Computed values

* clean AlN(10-10) surface, reaction AlCl3(g) → AlCl2* + Cl* (dissociative adsorption; AlCl2 goes to the N atom and Cl to the Al atom) at two top atoms that face each other across a trough (bare Al and bare N), simulation box cross-sectional area: 1.23 nm2: r²SCAN+rVV10 (remark: not checked against measurements) adsorption energy before reaction (negative if bound) -4.31 eV, reaction energy (from the separated reactants to the product) -4.13 eV
* H-Ge(110) surface with each top Ge atom singly terminated, etch step (*Ge)(*GeH)2GeCl + H2O(g) → (*Ge)(*GeH)GeCl(OH) + *GeH2 (H2O breaking the Ge-Ge chain bond), simulation box with 1.36 nm² in-plane area: HSE06-D3(BJ)//r²SCAN+rVV10 (remark: not checked against measurements) adsorption energy before reaction (negative if bound) -0.22 eV, reaction energy (from the separated reactants to the product) 1.35 eV
* ScF3(100) at its fivefold site, ligand transfer F* + HCOOH → HCOO* + HF, which hands HCOO to a top Sc atom (originally bonded to 5 F), 1.62 nm² cell: RPBE//r²SCAN+rVV10 (remark: not checked against measurements) adsorption energy before reaction (negative if bound) -0.99 eV, reaction energy (from the separated reactants to the adsorbed products, before desorption) -0.40 eV, reaction energy (from the separated reactants to the separated products, in the surface's lowest form found) -0.22 eV
* fluorinated wz-ZnO(10-10), 11.9 F nm⁻², ligand transfer F* + WCl6 → Cl* + WFCl5, which hands Cl to a top Zn atom (originally bonded to 4 F and 1 O), periodic surface cell, 1.34 nm² in area: HSE06-D3(BJ)//r²SCAN+rVV10 (remark: not checked against measurements; the surface is metastable, as it has a lower form) adsorption energy before reaction (negative if bound) -0.69 eV, reaction energy (from the separated reactants to the separated products) -0.77 eV, reaction energy (from the separated reactants to the adsorbed products, before desorption) -0.95 eV, desorption energy of the gaseous product 0.18 eV
* α-cristobalite SiO2(101) with 4.9 single silanols per nm², reaction O-Sb(OEt)2* + H → O-Sb(OEt)* + EtOH (ligand's removal by a hydrogen atom; following O-H* + Sb(OEt)3 → O-Sb(OEt)2* + EtOH; the grafted Sb is bonded to one O of the surface), 1.63 nm² cell: HSE06-D3(BJ)//r²SCAN+rVV10 (remark: not checked against measurements) adsorption energy before reaction (negative if bound) -0.02 eV, reaction energy (from the separated reactants to the separated products) -0.79 eV, reaction energy (from the separated reactants to the separated products, at the best site found) -0.86 eV, reaction energy (from the separated reactants to the adsorbed products, before desorption) -1.63 eV, desorption energy of the gaseous product 0.84 eV
* bare SnO2 rutile (110), etch step CCl4(g) → CCl3 (near the surface, with no covalent bond to it) + Cl (on 1 Sn), where the CCl3 is held as a cation (CCl4 breaking its C-Cl bond), simulation box with 1.29 nm² in-plane area: RPBE//r²SCAN+rVV10 (remark: not checked against measurements; sensitive to the slab's thickness) adsorption energy before reaction (negative if bound) 0.34 eV
* otherwise clean GaN(11-20), reaction H2O(g) + C2H5* → OH* + C2H6(g) (exchange with a surface group; the molecule's H atom bonds to the surface group's C atom, and the rest of the molecule stays on the surface) at a surface Ga atom, a neighbouring N bears H, 1.14 nm² cell: rev-vdW-DF2//r²SCAN+rVV10 (remark: not checked against measurements) adsorption energy before reaction (negative if bound) -1.41 eV, reaction energy (from the separated reactants to the separated products) -0.17 eV, reaction energy (from the separated reactants to the separated products, at the best site found) -0.89 eV, reaction energy (from the separated reactants to the adsorbed products, before desorption) -0.58 eV, desorption energy of the gaseous product 0.41 eV
* F/NH-terminated β-Si3N4(0001) (6.0 F/nm², 6.0 NH/nm²), ligand transfer F* + AlCl(CH3)2 → Cl* + AlF(CH3)2, which hands Cl to a top Si atom (originally bonded to 3 N and 1 F), periodic surface cell, 1.50 nm² in area: HSE06-D3(BJ)//r²SCAN+rVV10 (remark: not checked against measurements) adsorption energy before reaction (negative if bound) -0.97 eV, reaction energy (from the separated reactants to the separated products) 0.34 eV
* Si0.5Ge0.5(100)-(2×1), with one F on each dimer atom, etch step F2(g) → F (on a further Si) + F (on the site's neighbour Ge and a further Ge), with the surface's Ge-Ge parted (the first reaction of F2 near the Si-Ge back bond of (*Ge)2(*GeF)SiF), at a site with one Si that starts bonded to F at 1.59, Ge at 2.38, Ge at 2.39 and Ge at 2.46 Å, 1.22 nm² cell: RPBE//r²SCAN+rVV10 (remark: not checked against measurements; one random arrangement of the alloy) adsorption energy before reaction (negative if bound) 0.24 eV, reaction energy (from the separated reactants to the product) -4.50 eV
* MgCl2(10-14), ligand transfer Cl* + HI → I* + HCl, which hands I to a top Mg atom (originally bonded to 5 Cl), 1.56 nm² cell: ωB97M-V//r²SCAN+rVV10 (remark: not checked against measurements) adsorption energy before reaction (negative if bound) -0.36 eV, reaction energy (from the separated reactants to the separated products) 0.09 eV, reaction energy (from the separated reactants to the adsorbed products, before desorption) 0.25 eV
* 4H-SiC(000-1), with one H on each top C atom, etch step H(g) → H (on the site's own C), with the surface's Si-C (the named bond) parted, which frees CH4 (the first reaction of H• near the C-Si back bond of (*Si)CH3; once the site has reacted with 2 H2), 0.98 nm² cell: rev-vdW-DF2//r²SCAN+rVV10 (remark: not checked against measurements; on the hexagonally stacked one of this polytype's two terraces) adsorption energy before reaction (negative if bound) -0.10 eV, reaction energy (from the separated reactants to the product) -2.85 eV
* hydroxylated monoclinic HfO2(-111), with 2.3 terminal OH, 2.3 bridging OH and 2.3 H2O per nm², reaction O-H* + SiH3(NiPr2) → O-SiH3* + HNiPr2 (first ligand exchange), 1.31 nm² cell: ωB97M-V//r²SCAN+rVV10 (remark: not checked against measurements) adsorption energy before reaction (negative if bound) -0.80 eV, reaction energy (from the separated reactants to the separated products) -0.21 eV, reaction energy (from the separated reactants to the separated products, at the best site found) -0.98 eV
* clean AlAs(110) surface, reaction Sb(CH3)3(g) → Sb(CH3)2* + CH3* (dissociative adsorption; Sb(CH3)2 goes to the As atom and CH3 to the Al atom) at two bonded surface atoms (bare Al and bare As), simulation box cross-sectional area: 1.36 nm2: RPBE//r²SCAN+rVV10 (remark: not checked against measurements) adsorption energy before reaction (negative if bound) -0.35 eV, reaction energy (from the separated reactants to the product) -0.49 eV
* clean (110) surface of InAs, reaction SiH3(NiPr2) → SiH3* + NiPr2* (dissociative adsorption), slab model with a 1.57 nm² lateral cell: r²SCAN+rVV10 (remark: not checked against measurements) adsorption energy before reaction (negative if bound) -0.81 eV, reaction energy (from the separated reactants to the product) -0.06 eV, reaction energy (from the separated reactants to the product, at the best site found) -0.23 eV
* CuCl(110) surface, ligand transfer Cl* + Hdmae → dmae* + HCl (dmae = 2-dimethylaminoethoxide), which hands dmae to a top Cu atom (originally bonded to 3 Cl), periodic surface cell, 1.60 nm² in area: HSE06-D3(BJ)//r²SCAN+rVV10 (remark: not checked against measurements; other bonds change too; the whole slab distorted, so it may not be the real surface) adsorption energy before reaction (negative if bound) -1.05 eV
* clean AlSb(110) surface, reaction GaCl3(g) → GaCl2* + Cl* (dissociative adsorption; GaCl2 goes to the Sb atom and Cl to the Al atom) at two bonded surface atoms (bare Al and bare Sb), slab model with a 1.61 nm² lateral cell: ωB97M-V//r²SCAN+rVV10 (remark: not checked against measurements) adsorption energy before reaction (negative if bound) -2.55 eV
* clean rhodium (111) surface, reaction WF6 → WF5* + F* (dissociative adsorption), slab model with a 0.99 nm² lateral cell: RPBE//r²SCAN+rVV10 (remark: not checked against measurements; its electronic state is in doubt; r2SCAN+rVV10's magnetism here may be an artefact) adsorption energy before reaction (negative if bound) 1.44 eV, reaction energy (from the separated reactants to the product) 1.64 eV, reaction energy (from the separated reactants to the product, at the best site found) 1.22 eV
* α-AlF3(01-12) + 1 AlF3, ligand transfer F* + B(CH3)3 → CH3* + BF(CH3)2, which hands CH3 to the added Al atom (originally bonded to 5 F), periodic surface cell, 1.92 nm² in area: RPBE//r²SCAN+rVV10 (remark: not checked against measurements) adsorption energy before reaction (negative if bound) 0.27 eV, reaction energy (from the separated reactants to the adsorbed products, before desorption) 0.39 eV, reaction energy (from the separated reactants to the separated products, in the surface's lowest form found) 0.14 eV
* H-Si(110) surface with each top Si atom singly terminated, etch step H2O2(g) → H2O (near the surface, with no covalent bond to it) + O (on the site's own Si and its neighbour Si), with the surface's Si-Si (the named bond) parted (the first reaction of H2O2 near the Si-Si chain bond of (*Si)(*SiH)2SiH), simulation box with 1.25 nm² in-plane area: HSE06-D3(BJ)//r²SCAN+rVV10 with a CCSD(T) cluster correction (remark: not checked against measurements) adsorption energy before reaction (negative if bound) -0.17 eV, reaction energy (from the separated reactants to the product) -4.96 eV
* clean InN(10-10) surface, reaction AlCl3(g) → AlCl2* + Cl* (dissociative adsorption; AlCl2 goes to the N atom and Cl to the In atom) at two bonded surface atoms (bare In and bare N), slab model with a 1.61 nm² lateral cell: RPBE//r²SCAN+rVV10 (remark: not checked against measurements) adsorption energy before reaction (negative if bound) -2.39 eV, reaction energy (from the separated reactants to the product) -2.71 eV
* pristine bixbyite In2O3(111) surface, ligand transfer O* + POCl3 → O-POCl2* + Cl*, which hands Cl to a top In atom (originally bonded to 5 O), periodic surface cell, 1.78 nm² in area: rev-vdW-DF2//r²SCAN+rVV10 (remark: not checked against measurements) adsorption energy before reaction (negative if bound) -0.68 eV
* LiF(100) surface, ligand transfer F* + Ti(NMe2)4 → NMe2* + TiF(NMe2)3, which hands NMe2 to a top Li atom (originally bonded to 5 F), periodic surface cell, 1.18 nm² in area: RPBE//r²SCAN+rVV10 (remark: not checked against measurements) adsorption energy before reaction (negative if bound) 0.80 eV, reaction energy (from the separated reactants to the separated products) 1.71 eV, reaction energy (from the separated reactants to the adsorbed products, before desorption) 3.33 eV, desorption energy of the gaseous product -1.62 eV
* O-precovered Pt(111) (quarter monolayer, fcc hollows, 2×2), etch step HCl(g) → Cl (on 1 Pt) + H (on 1 O) (HCl splitting its H-Cl bond, starting over Pt and O), periodic surface cell, 1.07 nm² in area: RPBE//r²SCAN+rVV10 (remark: not checked against measurements; its electronic state is in doubt) adsorption energy before reaction (negative if bound) 0.18 eV, reaction energy (from the separated reactants to the product) -0.32 eV
* otherwise H-passivated Ge(001)-2×1 surface, reaction Si3H8(g) → Si2H5* + SiH3* (dissociative adsorption; Si2H5 goes to the Ge atom and SiH3 to the Sn atom) at neighbouring atoms of two dimers in one row (bare Ge and bare Sn), slab model with a 2.56 nm² lateral cell: RPBE//r²SCAN+rVV10 (remark: not checked against measurements) adsorption energy before reaction (negative if bound) 0.41 eV, reaction energy (from the separated reactants to the product) -0.75 eV